Cr₂Mn₃Al [P4/mmm, no. 123], ε_biax = +3% in the (001) plane, all other strains zero; HSE06 hybrid DFT (remark: without LO-TO splitting); highest zone-center phonon frequency 421 cm-1
Cu5Ga [Cmmm], +2% biaxial strain in the (001) plane, other dimensions held; r2SCAN meta-GGA; calculated band gap 0.0 eV
VClBr₃ [Pmn2₁, no. 31], at 4 gigapascals; rVV10; volume 26 Å³/atom
WVO4 [Imm2]; r2SCAN meta-GGA (remark: doubtful); formation energy -2.2 eV/atom